Crystal, Space group, Case, Method, Remark, Highest phonon wavenumber at q = 0 (without LO–TO splitting) [cm-1]
Sc3GeSe2, "Immm, no. 71", -3% uniaxial strain along [100], DFT (r2SCAN), without LO-TO splitting, 269